DFT results

| compound | symmetry | method | energy of formation [eV per atom] |
|---|---|---|---|
| HfZrSbP | P-3m1 | DFT (r2SCAN) | -1.20 |
| Cu15Zn | P4/mmm | DFT (r2SCAN) | -0.02 |
| Zr4InGe7 | I-4m2 | DFT (r2SCAN) | -0.59 |
| WCr3Ir4 | I4/mmm | DFT (r2SCAN) | -0.25 |
| CmBr2Cl6 | P-1 | r2SCAN+rVV10 | -1.10 |
| C4H8AgNO4S2 | P21/c | r2SCAN+rVV10 | -0.28 |
| PuSe2I2 | P-1 | r2SCAN+rVV10 | -1.08 |
| CaZn2Ga2 | I4/mmm | DFT (r2SCAN) | -0.37 |